Computed values

Crystal & Space group & Case & Functional & Remark & Result \\
\hline
clean Si(001)-2×1, strained by −3.0% in its plane & - & reaction Sn (second layer) + Si (top layer) → Sn (top layer) + Si (second layer) (direct exchange between the top two layers; the two bonded atoms swap places directly, with no adatom or vacancy to help), 2.22 nm² cell & rev-vdW-DF2//r2SCAN+rVV10 & not checked against measurements & barrier height 0.82 eV; reverse barrier height E$_{b}$,rev 1.68 eV \\
W(110)-(2×1)-O (0.5 ML, threefold hollow sites) & - & reaction MoF6 → MoF5* + F*, 1.13 nm² cell & RPBE//r2SCAN+rVV10 & r2SCAN+rVV10 missed its lab check on barriers & transition-state energy relative to the separated reactants 0.35 eV \\
the gas-phase reaction W(NtBu)2(NMe2)2 → W(NtBu)2H(NMe2) + MeN=CH2 & - & - & PBE0-D3(BJ) & not checked against measurements & reaction enthalpy at 298 K 168.7 kJ/mol; molar reaction entropy Δ_rS_m at 298 K and 1 bar 172 J/(mol K) \\
a-SiO$_{2}$ with 4.1 Si-CH$_{3}$ groups/nm² & - & etch step (*O)3Si(CH3) + HF(g) → (*O)3SiF + CH4(g) (HF replacing CH3), at the Si that starts bonded to O at 1.61, O at 1.64, O at 1.66 and C at 1.84 Å, whose 1.84 Å bond breaks, 1.45 nm² cell & transition-state theory on rev-vdW-DF2//r2SCAN+rVV10 & r2SCAN+rVV10 missed its lab check on barriers; may include the release of crowding strain; one patch of a glass that a learned potential made; one site of one small amorphous model & log₁₀[r(1 Torr, 25 °C)/s⁻¹] for reaction from the gas phase (r per free site) -22.9; log₁₀[r(1 Torr, 250 °C)/s⁻¹] for reaction from the gas phase (r per free site) -12.1; log₁₀[r(1 Torr, 600 °C)/s⁻¹] for reaction from the gas phase (r per free site) -6.2; log₁₀[k(25 °C)/s⁻¹] for reaction from the adsorbed complex -20.0; log₁₀[k(250 °C)/s⁻¹] for reaction from the adsorbed complex -6.5; log₁₀[k(600 °C)/s⁻¹] for reaction from the adsorbed complex 0.7 \\
Si at the Σ7 [0001] symmetric tilt grain boundary with (21$\bar{3}$0) boundary plane in hcp Ru & - & substituting for Ru, 1.64 solute atoms per nm² & LAK + Landauer transport & the same calculation in r2SCAN missed its lab check on pure metals' clean boundaries; the solute changed the boundary's structure; may not be converged & RA_doped − RA_clean 0.114 fΩ m²; RA 0.692 fΩ m²; average probability of electron reflection 50.4 %; areal Landauer conductance 0.7282 ×10¹⁵ S/m² \\
amorphous phase of In-Ga-Zn-O with 4:1:1 cation stoichiometry & - & In atom (with a share of the trapped electrons; neighbours O at 2.12, 2.16, 2.24, 2.46 and 2.51 Å; nearest metal In at 2.81 Å; 3.75 Å from the defect) at interstitial H (charge -1; as a hydroxyl; nearest metals Ga at 2.3 Å, In at 2.4 Å, In at 2.6 Å, Zn at 2.7 Å and In at 2.7 Å) & r2SCAN meta-GGA & such values missed their lab check, which had only other elements; a learned potential made the glass; metals trap two of the electrons, and in HSE06 such forms are almost never as stable as charge +1 & quadrupole coupling constant C_Q of ¹¹⁵In -284 MHz; EFG asymmetry parameter η 0.18 \\
Co(0001) surface with an adatom & - & reaction Co(CO)3* + CO(g) → Co(CO)4* at the added Co atom (originally bonded to 3 Co), 1.31 nm² cell & RPBE//r2SCAN+rVV10 & not checked against measurements; a state may be metastable & ΔE$_{rxn}$ for the ligand-uptake step -0.99 eV \\
dinickel silicide & Pnma & (012) face, outer planes as cut: Ni/Ni/Si/Si at depths of 0.0/0.1/0.3/0.5 Å, axes: 5.0 × 3.7 × 7.0 Å & optB88-vdW//rev-vdW-DF2 & not checked against measurements & E$_{surf}$ 2.02 J m⁻² \\
aqueous process yielding SiF$_{2}$(SiH$_{3}$)(OP(O)(OH)$_{2}$) + SiH$_{4}$ from SiF$_{2}$(SiH$_{3}$)$_{2}$ + H$_{3}$PO$_{4}$ & - & undissociated molecules at 1 mol/L in pure water, no explicit solvent & r2SCAN-D4/SMD//B3LYP-D4 & checked against only a few measurements & change in Gibbs energy on reaction at 25 °C -109.8 kJ/mol \\
gas-phase reaction CoCp(CO)(NMe3) → CoCp(CO) + NMe3 & - & - & a collision-limit estimate on r2SCAN-D4//PBE0-D3(BJ) & not checked against measurements; a ground state's spin is unsure; at the collision or kT/h limit & log10 of an upper bound on the high-pressure rate constant in s⁻¹ at 400 °C 13.1 \\
the gas-phase insertion SiCl(CH3)3 + SiH2 → CH3SiH2SiCl(CH3)CH3 & - & - & PBE0-D3(BJ)//ωB97X-D3(BJ) & - & enthalpy of reaction at 298 K -232.6 kJ/mol \\
gas-phase reaction Sr(OMe)2 → SrH(OMe) + HCHO & - & - & CCSD(T)//PBE0-D3(BJ) & not checked against measurements & reaction enthalpy at 298 K 245.8 kJ/mol \\